Computed values

Sc(10-10) contact to single-layer α-In2Se3 (tetrahedral In down); r²SCAN+rVV10 (remark: the sheet didn't stay whole); unrelaxed separation energy per unit area: 7.424 J/m2; interlayer distance: 0.509 Å; work function Φ of the contact: 3.667 eV; sheet-induced vacuum level shift: 1.633 eV